Simulation summary

When PtNiNb2Ge2 (Pmc21) (1 + 1 superlattice) is calculated with PET-OMat-S (machine-learned potential), the cell volume per atom is 15.4 Å3/atom.

We ran r2SCAN on NiAs-type AlAs (P63/mmc) and found that its length of lattice vector a is 3.755 Å, its lattice parameter c is 5.918 Å, its mass density is 4.684 g/cc, its avg. NN distance rNN is 2.625 Å and its mean nearest-neighbour (NN) distance of arsenic for a coordination number of 6 is 2.625 Å. Measurements on AlAs (zincblende, F-43m) find a density of 3.7 g/cm³ (298 K).

We ran HSE06 on Rh3PuB2 (P6/mmm) and found that its net magnetization is 0.96 μB per atom.

We ran r2SCAN on AgAu (P4/nmm) (4 + 4 superlattice) (remark: doubtful: the cells may differ in a second way, such as a distortion that only some of them made, so their differences needn't come from the stated change) and found that its avg. NN distance rNN is 2.846 Å, its length of lattice vector a is 3.422 Å, its lattice parameter c is 12.02 Å, its mean nearest-neighbour (NN) distance of gold for a coordination number of 8 is 2.850 Å and its mean nearest-neighbour (NN) distance of silver for a coordination number of 8 is 2.847 Å.